Computed values

Within r²SCAN, S substituting for Si at the Σ11 (113)[1-10] symmetric tilt grain boundary in fluorite CoSi2 (substituting on the most open Si site, one solute atom per 0.94 nm²) (remark: not checked against measurements) is found to have a segregation energy E_seg (zero: solute substituting in bulk CoSi2, negative: bound) of -0.14 eV.